DFT results

Task: estimate the rev-vdW-DF2 + harmonic transition-state theory result for outward diffusion of F at the Si-terminated ZrSi2(021) surface (axes c < a < b, the most weakly bound atom of an adsorbed layer of 9.8 F atoms/nm² (6 per cell), with the others left on the surface, from its most stable site 2.58 to 5.16 Å deep to that up to 2.58 Å deep) (remark: not checked against measurements; a lower minimum on the inner side makes the barrier from there higher; the saddle leads to a state with another adatom moved).
Answer: log₁₀ rate constant (s⁻¹) at 200 °C 6.5, log₁₀ rate constant (s⁻¹) at 300 °C 7.6 and log₁₀ rate constant (s⁻¹) at 400 °C 8.4

Task: estimate the transition-state theory on r2SCAN+rVV10 result for the reaction As-Se + H2 → As-H + H-Se of one molecule with one As-Se bond in amorphous As2Se3 (at one 2.46 Å bond picked as typical, with the attacked As bonded to 3 Se, and the leaving Se to 1 Se and 1 As at an angle of 108° to the bond) (remark: not checked against measurements; a learned potential made the glass; other bonds change too; may be several orders of magnitude too high; no tunnelling or back reaction).
Answer: log10 of the rate constant in s⁻¹ from the pre-reaction complex at 25 °C -9.1 and base-10 logarithm of the per-bond reaction rate in s⁻¹ under equilibrium with the gas phase (p = 1 bar, T = 25 °C) -25.0

Q: What does transition-state theory on r2SCAN+rVV10 give for the reaction Si-CH3 + H2S → Si-SH + CH4 of one molecule with one Si-CH3 bond in organosilicate glass (SiCOH) with one methyl group to three Si (modelled as Si30C10O55H30) (at one 1.84 Å bond picked for a low transition state, with the attacked Si bonded to 3 O and 1 C, and the leaving C to 3 H and 1 Si at angles of 109°, 111° and 112° to the bond) (remark: not checked against measurements; the glass is a bond-switching model; may be several orders of magnitude too high; no tunnelling or back reaction)?
A: The log10 of the rate constant in s⁻¹ from the pre-reaction complex at 25 °C is -29.0 and the base-10 logarithm of the per-bond reaction rate in s⁻¹ under equilibrium with the gas phase (p = 1 bar, T = 25 °C) is -29.2.

Q: What does transition-state theory on r2SCAN+rVV10 give for the reaction Ta-N + HBr → Ta-Br + H-N of one molecule with one Ta-N bond in a-Ta$_3$N$_5$ (one typical site: 2.12 Å bond, attacked Ta with 6 N neighbors, leaving N with 4 Ta neighbors, angles to the bond 88°, 99° and 171°) (remark: not checked against measurements; a learned potential made the glass; other bonds change too; the search is unsure in glasses with a metal; leaves out any barrier to the bond's final parting; no tunnelling or back reaction)?
A: The log10 of the rate constant in s⁻¹ from the pre-reaction complex at 400 °C is 11.4, the base-10 logarithm of the per-bond reaction rate in s⁻¹ under equilibrium with the gas phase (p = 1 bar, T = 400 °C) is -26.9, the log10 of the rate constant in s⁻¹ from the pre-reaction complex at 900 °C is 12.2 and the base-10 logarithm of the per-bond reaction rate in s⁻¹ under equilibrium with the gas phase (p = 1 bar, T = 900 °C) is -13.4.

Q: What does rev-vdW-DF2 + harmonic transition-state theory give for outward diffusion of H at the Si/Ti-terminated Ti5Si3(0001) surface (2.1 H atoms/nm², from its most stable site up to 2.15 Å deep to that on the surface, no tunneling) (remark: not checked against measurements)?
A: The log₁₀ rate constant (s⁻¹) at 200 °C is 12.6, the log₁₀ rate constant (s⁻¹) at 300 °C is 12.7 and the log₁₀ rate constant (s⁻¹) at 400 °C is 12.7.

Q: What does RPBE + harmonic transition-state theory on rescaled rev-vdW-DF2 geometries and vibrations give for outward diffusion of Cl at the Ti(0001) surface (1.9 Cl atoms/nm², from its most stable site up to 2.15 Å deep to that on the surface) (remark: not checked against measurements; magnetic, but relaxed without spin)?
A: The log₁₀ rate constant (s⁻¹) at 200 °C is 11.8, the log₁₀ rate constant (s⁻¹) at 300 °C is 12.0 and the log₁₀ rate constant (s⁻¹) at 400 °C is 12.2.

Q: What does rev-vdW-DF2 + harmonic transition-state theory give for O penetration into RhAl(110) (Al/Rh termination) (O areal density 1.3 nm⁻², from the energetically preferred site in the top 2.15 Å to that 2.15–4.3 Å below the surface) (remark: not checked against measurements)?
A: The log₁₀ rate constant (s⁻¹) at 200 °C is 8.6, the log₁₀ rate constant (s⁻¹) at 300 °C is 9.3 and the log₁₀ rate constant (s⁻¹) at 400 °C is 9.8.

Task: estimate the BEEF-vdW + harmonic transition-state theory on rescaled rev-vdW-DF2 geometries and vibrations result for O out-diffusion at the Al/Ru-terminated RuAl(110) surface (least strongly bound atom of the O adlayer (5.3 nm⁻², 4 per cell), from its lowest-energy site within 2.15 Å below the surface to its lowest-energy adsorption site, other adatoms remaining on the surface) (remark: not checked against measurements).
Answer: log₁₀ rate constant (s⁻¹) at 200 °C 12.4, log₁₀ rate constant (s⁻¹) at 300 °C 12.5 and log₁₀ rate constant (s⁻¹) at 400 °C 12.5